DFT results

Task: estimate the HSE06 hybrid DFT result for N on As's site next to Se on As's site in zinc-blende GaAs in F-43m (charge 0, spin 1/2, about Cs symmetry, nucleus: As with 4 Ga at 2.44 to 2.50 Å, 2.5 Å from the atom with the most spin, mean of 2 alike) (remark: this charge is never the stable one; the cell is far too small for this state; rough, as it's sensitive to the k-mesh; the isotropic part lacks core polarization; in a test radical the isotropic part was over 25% off the all-electron value).
Answer: smallest-magnitude principal value of the ⁷⁵As hyperfine tensor 167 MHz, ⁷⁵As principal hyperfine coupling constant of intermediate magnitude 171 MHz and ⁷⁵As hyperfine principal component A_zz (largest in magnitude) 190 MHz